Compound & System & Method & Shortest bond from adsorbate Ir to surface Ir [Å] & Shortest adsorbate-to-substrate C–Ir bond distance [Å] & Shortest adsorbate-to-substrate O–Ir bond distance [Å] & Longest carbon-carbon bond length in the adsorbate [Å] & Longest C–O bond in the adsorbed species [Å] & Iridium–oxygen bond length in the adsorbate [Å] \\
\hline
Ir(acac)(CO)2/Ir(211) & acac: acetylacetonate & rev-vdW-DF2 & 2.69 & 1.99 & 1.99 & 1.51 & 1.35 & 2.31 \\